Computed values

Formula; Case; Functional; Remark; Result
amorphous In-Ga-Zn-O (In:Ga:Zn = 1:3:2); In atom (bonded to 5 O at 2.03 to 2.40 Å), pristine, quenched model 1; HSE06 on r²SCAN geometries; "such values missed their lab check, which had only other elements; a learned potential made the glass"; quadrupole coupling C_Q of ¹¹⁵In -282 MHz
Cl_O defect in amorphous Ga₂O₃; -; HSE06; "a learned potential made the glass; not checked against measurements"; "standard deviation over sites of the reaction energy of filling the O vacancy (from ½Cl2, charge 0 when empty and +1 when filled, Fermi level at the conduction band minimum) 0.57 eV; standard deviation over sites of the reaction energy of filling the O vacancy (from ½Cl2, charge +2 when empty and +1 when filled, Fermi level at the conduction band minimum) 0.97 eV"